Q: What does HSE06 give for rhombohedral Al2Co3Mo3 (R32)?
A: The lowest optical phonon frequency at Γ (imaginary shown as negative) is 68.50 cm⁻¹.

Q: What does SevenNet-0 (machine-learned potential) give for trigonal O6PbRuTe (P312) (+2% biaxial strain in the (0001) plane, other dimensions held)?
A: The lowest optical phonon frequency at Γ (imaginary shown as negative) is 58.29 cm⁻¹.

Task: estimate the r2SCAN result for monoclinic Li2Na2O4Sn (C2/m) (+1.5% uniaxial strain along [100]).
Answer: lowest optical phonon frequency at Γ (imaginary shown as negative) 151.6 cm⁻¹, mean clamped-ion dielectric constant 2.944 and polarization-averaged long-wavelength refractive index 1.716

Q: What does r2SCAN give for orthorhombic Rb2S2Te (Cmc2_1) (+3% biaxial strain in the (001) plane)?
A: The lowest optical phonon frequency at Γ (imaginary shown as negative) is 35.39 cm⁻¹, the mean clamped-ion dielectric constant is 4.444 and the polarization-averaged long-wavelength refractive index is 2.108.

Q: What does PET-MAD-S 1.6 (machine-learned potential) give for orthorhombic S2SeZn3 (Imm2)?
A: The lowest optical phonon frequency at Γ (imaginary shown as negative) is 79.13 cm⁻¹, the κl,avg (300 K) is 21.02 W/m-K and the Tr(κL)/3 at 300 K with zero isotopic mass variance is 22.36 W/m-K.

Task: estimate the SevenNet-0+D3(BJ) (machine-learned potential) result for trigonal F2O6P2Zr (P-3m1) (+1% biaxial strain in the (0001) plane).
Answer: lowest optical phonon frequency at Γ (imaginary shown as negative) 31.06 cm⁻¹

Q: What does r2SCAN give for Cs2Ta2TeSSe4 (P1) (on the lattice of Cs2V2TeSSe4)?
A: The lowest optical phonon frequency at Γ (imaginary shown as negative) is 32.12 cm⁻¹.

Q: What does HSE06 give for InGaP2O8 (C2)?
A: The lowest optical phonon frequency at Γ (imaginary shown as negative) is 54.73 cm⁻¹.

Q: What does r2SCAN give for orthorhombic I3Rb2Tl (Immm) (+1.5% biaxial strain in the (001) plane, other dimensions held)?
A: The lowest optical phonon frequency at Γ (imaginary shown as negative) is 14.18 cm⁻¹.

Q: What does HSE06+D3(BJ) give for monoclinic BiGaSe (P2_1/m) (on the lattice of AlBiSe)?
A: The lowest optical phonon frequency at Γ (imaginary shown as negative) is 43.45 cm⁻¹.

Task: estimate the PBEsol result for monoclinic AlCsS2 (C2/c).
Answer: lowest optical phonon frequency at Γ (imaginary shown as negative) 36.05 cm⁻¹, mean clamped-ion dielectric constant 3.620 and polarization-averaged long-wavelength refractive index 1.903

Q: What does BEEF-vdW give for trigonal Br2Zn (P-3m1)?
A: The lowest optical phonon frequency at Γ (imaginary shown as negative) is 60.44 cm⁻¹.